When C2Cs2NaO6 [R-3m, No. 166] is calculated with r2SCAN meta-GGA, the stiffness coefficient c44 is 5.5 GPa and the stiffness coefficient c14 is 2.5 GPa.
When In4Pd3Rh [P4/mmm, No. 123] is calculated with r2SCAN meta-GGA, the stiffness coefficient c12 is 126 GPa.
When Ca3Cu2Ga9 [Immm, No. 71] is calculated with r2SCAN meta-GGA, the stiffness coefficient c22 is 114 GPa and the stiffness coefficient c23 is 33.1 GPa.
We ran r2SCAN meta-GGA on AgAu2Ba8Ir [P2/m, No. 10] and found that its stiffness coefficient c33 is 27.5 GPa.
When LuFe2 [P63/mmc] is calculated with r2SCAN meta-GGA, the stiffness coefficient c33 is 132 GPa.
We ran r2SCAN meta-GGA on NbTa3Ti [C2/m, No. 12] and found that its stiffness coefficient c46 is 2.1 GPa.
We ran r2SCAN meta-GGA on CaO6RhY2 [P2_1/c, No. 14] and found that its stiffness coefficient c35 is 1.6 GPa.
We ran r2SCAN meta-GGA on Sc4FeZn3 [P4/mmm] and found that its stiffness coefficient c44 is 38.8 GPa.
When Ga3La2SnZn4 [P-4m2, No. 115] is calculated with r2SCAN meta-GGA, the stiffness coefficient c44 is 31.8 GPa.
We ran r2SCAN meta-GGA on Nb2S3 [C2/m, No. 12] and found that its stiffness coefficient c22 is 203 GPa.
We ran r2SCAN meta-GGA on CaY3Mg4 [P4/mmm] and found that its stiffness coefficient c12 is -1.6 GPa and its stiffness coefficient c66 is 13.9 GPa.
When SmVO3 [P21/c] is calculated with r2SCAN+U, the stiffness coefficient c11 is 346 GPa, the stiffness coefficient c12 is 121 GPa, the stiffness coefficient c13 is 130 GPa, the stiffness coefficient c22 is 293 GPa, the stiffness coefficient c23 is 165 GPa and the stiffness coefficient c33 is 288 GPa.
We ran r2SCAN meta-GGA on Mn5V3Zr4 [Amm2, No. 38] and found that its stiffness coefficient c13 is 42.0 GPa and its stiffness coefficient c23 is 35.8 GPa.
We ran r2SCAN meta-GGA on PdPt5 [P4/mmm, No. 123] and found that its stiffness coefficient c44 is 76.8 GPa.
When Sc2Mn3Ir [C2/m] is calculated with r2SCAN meta-GGA, the stiffness coefficient c11 is 167 GPa, the stiffness coefficient c12 is 53.2 GPa, the stiffness coefficient c13 is 67.1 GPa, the stiffness coefficient c22 is 174 GPa, the stiffness coefficient c23 is 52.7 GPa and the stiffness coefficient c33 is 236 GPa.
We ran r2SCAN meta-GGA on Au2CaIn3 [Pmc2_1, No. 26] and found that its stiffness coefficient c66 is 8.8 GPa.
When BiCTi2 [Pmmn, No. 59] is calculated with r2SCAN+rVV10, the stiffness coefficient c55 is 9.0 GPa.
When Ag4Ba2Ga3In [P-4m2, No. 115] is calculated with r2SCAN meta-GGA, the stiffness coefficient c12 is 20.9 GPa.
We ran r2SCAN meta-GGA on NiP4 [C2/m, No. 12] and found that its stiffness coefficient c15 is 0.9 GPa and its stiffness coefficient c35 is 4.0 GPa.
When BaGePt2Sb [P2_1/m, No. 11] is calculated with r2SCAN meta-GGA, the stiffness coefficient c46 is -16.6 GPa.
When CuHfNTi2 [P4/mmm, No. 123] is calculated with r2SCAN meta-GGA, the stiffness coefficient c13 is 77.0 GPa and the stiffness coefficient c33 is 367 GPa.
When ZrVS4 [C2/m] is calculated with r2SCAN+rVV10, the stiffness coefficient c44 is 37.9 GPa.
When CoMgMn3O8 [Cm, No. 8] is calculated with r2SCAN+U, the stiffness coefficient c46 is 22.4 GPa.
When VGa [P4/mmm] is calculated with r2SCAN meta-GGA, the stiffness coefficient c66 is 22.0 GPa.